Simulation summary

amorphous Ta2O5 with 4.7 OH per nm², surface O atom (bonded to 2 H and Ta; donating an H bond to O; 2.3 Å below the adsorbate-free surface's top heavy atom) beside the adsorbed product of the step O-Zr(C5H5)(NMe2)2* + H2O → O-Zr(C5H5)(NMe2)(OH)* + HNMe2 (earlier: ZrCp(NMe2)3 binds at O-H and loses NMe2 as HNMe2), coverage 0.79 per nm²; r2SCAN+rVV10 (remark: one small patch, and a learned potential made the glass; the surface is metastable, as it has a lower form; the product may have lower forms); distance from O to its nearest bonded H neighbour 0.97 Å; longest O–H bond 0.98 Å; interatomic distance between bonded O and Ta atoms 2.35 Å; H-to-acceptor separation in the H bond donated to oxygen 2.24 Å